Computed values

Within DFT-r2SCAN, eta2-AlCu in #12 (elements: metals) is found to have a minimum swap energy ΔE_swap over pairs of unlike atoms of 0.70 eV. The (1 0 0) surface plane of Cl4Cs2F2Th in #12 was studied in r²SCAN+rVV10, where its E_surf equals 0.21 J/m2. Ga2O6SiSr in #14 was studied in DFT-r2SCAN, where its magnetization M equals 0.00 μB per atom. Within DFT-HSE06, Ge7O48Ti16W in #16 is found to have an average volume per atom of 19.8 Å³ per atom. monoclinic GaInO3 was studied in an optimally tuned hybrid (PBE-based, with a spin-orbit correction), where its theoretical lowest direct band gap minus fundamental band gap from the optimally tuned hybrid equals 0.05 eV. Within DFT-HSE06, ZnInGa2As3Te in Pmn21 is found to have a theoretical energy band gap of 1.05 eV. The (0001) surface plane of B36ErV17 in #191 was studied in DFT-r2SCAN, where its E_surf equals 2.55 J/m2. The (102) surface of Li2CdSe2 in P42/nmc was studied in r²SCAN+rVV10, where its E_surf equals 0.42 J/m2. Within DFT-r2SCAN, V_Ba^0 in BaPtSb in #109 is found to have a vacancy-induced change in total magnetic moment of 0.00 μB. Within DFT-r2SCAN, Ba3N4Sc2 in #15 is found to have an average volume per atom of 20.3 Å³ per atom. Within r²SCAN+rVV10, the (2 1 0) surface plane of Ba2Ga6Sb2Sn9 in #216 (remark: perhaps lowered by a distortion) is found to have an E_surf of 0.73 J/m2. Within DFT-HSE06, Ag2O6SiZn3 in #157 is found to have a formation energy from the elements of -1.46 eV atom⁻¹.